DFT results

PBE+D3(BJ) gives a 2D sheet of ClInO (biaxial strain ε_∥ = +2.4%) an ionization energy of 7.81 eV.